Simulation summary

Formula & Space group & System & Method & Remark & Result \\
\hline
Ti3TaNb2Ru6 intermetallic & P-3m1 & neutral vacant Ru site (next to 4 Nb and 4 Ti), 36-atom simulation cell & r2SCAN & - & mean outward relaxation of the nearest neighbours around the defect -0.081 angstrom; displacement d_max of the most displaced host atom 0.121 angstrom \\
Ru2CoNi2Al5 intermetallic & P4mm & (110) surface, 6.2 Å thick film & PBEsol & - & mean density of states in a window of roughly ±0.2 eV centred on E_F 0.602 states/eV per atom \\
infinite-layer SrCuO2 & - & In substituting for Cu, 1 of 8 replaced & LDA & doubtful: the cells may be in different spin or electronic states, so their differences needn't come from the stated change & mean density of states in a window of roughly ±0.4 eV centred on E_F 0.171 states/eV per atom \\
HfZrS2Se2 & P2_1/m & neutral antisite Zr on the Hf sublattice, 24-atom simulation cell & r2SCANh & - & calculated widest gap in the density of states around E_F 1.430 eV; calculated energy separation between the highest filled and lowest empty states 1.430 eV \\
ScZrRh2 intermetallic & Fm-3m & Hf substituting for Zr, 1 of 8 replaced & HSE06 & - & mean density of states in a window of roughly ±0.4 eV centred on E_F 0.613 states/eV per atom \\
Ag6Al intermetallic & R-3 & - & PBEsol & - & mean density of states in a window of roughly ±0.4 eV centred on E_F 0.290 states/eV per atom \\
Mn3Rh2Pt intermetallic & P-3m1 & (10-10) surface, 11.1 Å thick film & PBEsol & - & net spin moment 2.11 μB per atom \\
CuAgC8N6 & Cm & - & HSE06+D3 & - & E_mix (ref. AgC4N3 and CuC4N3, both Ima2) -1.160 meV per atom \\
At2Br & C2 & sheet, 2 layers & r2SCAN+D3(BJ) & - & EA 5.02 eV \\
Pt2Al3 & P-3m1 & (11-20) surface, 6.3 Å film & HSE06 & - & calculated E_gap 0.00 eV \\
AgAs2 (silver arsenide) & P2_1/c & (100) surface, 11.7 Å thick film & HISS+SOC & doubtful: it includes the strain energy of another functional's geometry & specific surface energy 0.21 J m⁻² \\
Ca4Co4BC3 & I4mm & - & r2SCAN & - & ΔH_f -0.17 eV atom⁻¹ \\
SbAsO3 & - & nanosheet & LDA & - & EA 2.08 eV \\
ordered Zr0.25Ti0.75Se2 & - & nanosheet & HSE06 & - & IP 5.62 eV \\
SrRh2SiGe & P4/nmm & - & HSE06 & doubtful & mean density of states in a window of roughly ±0.2 eV centred on E_F 0.415 states/eV per atom \\
YNiGa intermetallic & Pnma & (010) surface, 4.2 Å thick film & HSE12 & - & mean density of states in a window of roughly ±0.2 eV centred on E_F 0.436 states/eV per atom \\